crystal & case & method & remark & result \\
\hline
Ti(CH3CH(CH3)O)4 adsorbed on Si-terminated C54-TiSi2(111) precovered with 7.7 Cl per nm² & 1.82 nm² surface supercell & rev-vdW-DF2 & this method missed its lab check on clean surfaces; the surface itself rearranges; an adsorbed state may be short-lived; may include a further rebuilding of the surface & adsorption energy, with more negative values meaning stronger binding -0.78 eV \\
HI adsorbed on a MnP-type RhSi(011) slab (axes b < a < c), Si-terminated and precovered with 8.8 I per nm² & 1.58 nm² surface supercell & RPBE//rev-vdW-DF2 & the same calculation in rev-vdW-DF2 missed its lab check on clean surfaces & adsorption energy, with more negative values meaning stronger binding 0.10 eV \\
SiBr4 adsorbate on a bare m-ZrO2(-111) slab & intact molecule, surface coverage 0.75 nm^-2 & r2SCAN+rVV10 & not checked against measurements; at best metastable, as a reacted form is lower in r2SCAN+rVV10 & Ead (negative values indicate attraction to the surface) -0.89 eV \\
CH3NCH2 adsorbed on Co/Si-terminated CoSi(100) precovered with 12.8 Si per nm² & 1.17 nm² cell & RPBE//rev-vdW-DF2 & the same calculation in rev-vdW-DF2 missed its lab check on clean surfaces & adsorption energy, with more negative values meaning stronger binding -1.07 eV; ΔΔE_ads vs. clean surface (positive = weaker binding) -0.17 eV \\
octafluorocyclobutane adsorbed on fluorinated anatase TiO2(101), with 5.2 terminal F and 5.2 bridging F per nm² & intact molecule, surface coverage 0.86 nm^-2 & r2SCAN+rVV10 & not checked against measurements & Ead (negative values indicate attraction to the surface) -0.39 eV \\
Ir(CH2CHCH2)(CO)3* on CH2CHCH2-precovered Ir(111), 3.1 CH2CHCH2 nm⁻² & 1.61 nm² surface supercell & optB88-vdW//rev-vdW-DF2 & the same calculation in rev-vdW-DF2 missed its lab check on clean surfaces; a bond is so stretched that an adsorbate may be little more than its pieces; a ligand is bound by another atom than usual & adsorption energy, with more negative values meaning stronger binding -2.83 eV \\
SiH3Cl(ads) on Si-terminated t-WSi2(112) (O precoverage = 12.9 nm⁻²) & 1.24 nm² surface supercell & RPBE//rev-vdW-DF2 & the same calculation in rev-vdW-DF2 missed its lab check on clean surfaces; the surface itself rearranges; it may split as it lands; may include a further rebuilding of the surface & adsorption energy, with more negative values meaning stronger binding 0.16 eV \\
HNMe2 adsorbed on α-cristobalite SiO2(101) with 4.9 NH2 per nm² & intact molecule, surface coverage 0.61 nm^-2 & rev-vdW-DF2//r2SCAN+rVV10 & not checked against measurements; the surface is metastable, as it has a lower form & Ead (negative values indicate attraction to the surface) -0.51 eV \\
CH3 adsorbed on Rh(111) already carrying 11.9 F adatoms per square nanometre & 1.01 nm² surface supercell & RPBE//rev-vdW-DF2 & the same calculation in rev-vdW-DF2 missed its lab check on clean surfaces & adsorption energy, with more negative values meaning stronger binding -0.98 eV; ΔΔE_ads vs. clean surface (positive = weaker binding) 0.43 eV \\
Al(CH3)2Cl/RhAl(110) adsorption system (Al/Rh-terminated, precovered with 15.8 Rh atoms nm⁻²) & 1.01 nm² surface supercell & rev-vdW-DF2 & this method missed its lab check on clean surfaces; an adsorbed state may be short-lived; it may split as it lands & adsorption energy, with more negative values meaning stronger binding -2.42 eV; ΔΔE_ads vs. clean surface (positive = weaker binding) -0.80 eV \\
hexafluoroacetylacetone (enol) adsorbed on Si(111), with one CH3 on each top Si atom & coverage 0.87 per nm², intact & r2SCAN+rVV10 & not checked against measurements & Ead (negative values indicate attraction to the surface) -0.50 eV \\
adsorbed TDMAHf on an adsorbate-free NiO(100) surface & intact molecule, surface coverage 0.73 nm^-2 & RPBE-D3//r2SCAN+rVV10 & not checked against measurements; no Hubbard U & Ead (negative values indicate attraction to the surface) -3.11 eV \\
CH2CHCHCH2 adsorbed on the Si-terminated (10-11) surface of hexagonal MoSi2 & - & RPBE//rev-vdW-DF2 & the same calculation in rev-vdW-DF2 missed its lab check & adsorption energy, with more negative values meaning stronger binding -0.59 eV; energy of formation from CH4(g) and H2(g) 4.48 eV \\
SiH3NMe2 on the bare TaC(100) surface & intact molecule, surface coverage 0.78 nm^-2 & r2SCAN+rVV10 & this method missed its lab check & Ead (negative values indicate attraction to the surface) -2.21 eV \\
SiI3N(C(CH3)(NCH(CH3)2))(CH(CH3)2) adsorbed on Ni/Si-terminated NiSi(010) (axes b < a < c) & - & optB88-vdW//rev-vdW-DF2 & the same calculation in rev-vdW-DF2 missed its lab check; the surface itself rearranges; a lower, chelated state may have been missed & adsorption energy, with more negative values meaning stronger binding -1.04 eV; ΔEf (references: CH4(g), NH3(g), SiH4(g), HI(g), H2(g)) 2.88 eV \\
AlFI2 adsorbed on Al-terminated D023-ZrAl3(110) & - & optB88-vdW//rev-vdW-DF2 & the same calculation in rev-vdW-DF2 missed its lab check & adsorption energy, with more negative values meaning stronger binding -2.60 eV; E_f (vs. Al(s), HF(g), HI(g), H2(g)) -5.91 eV \\